DFT (r2SCAN) run on (010)-oriented monoclinic V2Ti3C5 surface (C2/m, no. 12), film thickness 8.4 Å finished: mean nearest-neighbour distance = 2.054 Å, height difference between the highest and lowest nuclei in the film = 6.443 Å, minimum nearest-neighbour distance = 1.934 Å